DFT results

According to HSE06@PBE, the (100) Ge1 N2 O1 Si1 surface in P2_1 (19.2 Å film) has an ionization energy of 7.8 eV. At the GGA-PBE level, NbZrO4 in P4/mmm (remark: doubtful) shows a density of states within about 0.4 eV of the Fermi level of 0.547 states/eV per atom. According to LDA, the (110) Al2 Cu1 Ni1 surface in P4/mmm (4.1 Å film) (remark: doubtful: it includes the strain energy of another functional's geometry) has a surface energy of 1.7 J/m2. At the HSE06@PBE level, the (11-20) surface of SnGeSSe in R3m (8.0 Å film) shows a computed band gap of 1.4 eV. According to GGA-PBE, Cr2 Mo1 N4 W1 in Fmm2 (remark: doubtful) has a computed band gap of 0.0 eV. At the LDA level, a neutral Cd vacancy (next to 1 S and 3 Te) in Cd3 S2 Te1 in P3m1 (under -3% of biaxial strain in the (0001) plane (on the ordered crystal's own axes), 24-atom cell) (remark: doubtful) shows a net spin moment of the cell of 0.127 μB and a largest spin moment on one atom of 0.018 μB. At the GGA-PBEsol level, a substitutional Bi impurity at the Sn site in O4 Si1 Sn1 in P-42_1m (1 in 4) shows a substitution energy of 3.3 eV. According to LDA, a (111)-oriented film of Au (about 12 Å thick, with Fe for the outermost Au) has a net moment of 1.2 μB/atom. At the rVV10 level, a substitutional Sb impurity at the Te site in Pb1 Se2 Sn1 Te1 in R3m (1 in 7) shows a lattice constant a of 4.202 Å, a lattice constant c of 29.71 Å, a mean distance from the doped site to its 3 nearest neighbours of 2.994 Å and a change in volume per atom of -0.035 %. At the r²SCAN level, neutral antisite Si on the Ru sublattice in FeSi-type RuSi in P2_13 (32-atom cell, Si-rich) (remark: doubtful: it includes the strain energy of another functional's geometry) shows a defect formation energy of 1.2 eV. According to HSE06@PBE, a (110)-oriented film of Na2 Se1 (about 10 Å thick, with Li for the outermost Na) has a computed band gap of 3.1 eV. According to PBE+D3(BJ), a neutral Te vacancy (site 3 of 8) in Mo1 Te8 W3 in Pm (24-atom cell, from the pure elements) has a defect formation energy of 3.1 eV. At the PBE+D3(BJ) level, the (11-20) N2 Si1 Zn1 surface in R-3m (8.5 Å film) shows an electron affinity of 4.1 eV. At the r²SCAN level, the (100) MnP-type PdSi surface in Pnma (8.4 Å film) shows a work function of 4.9 eV. At the HSE06@PBE level, the (11-20) Al1 Ga1 P2 surface in P3m1 (5.8 Å film) shows an electron affinity of 4.3 eV. According to GGA-PBEsol, the (11-20) surface of CdZnSe2 in P3m1 (6.2 Å film) has a surface energy of 0.3 J/m2.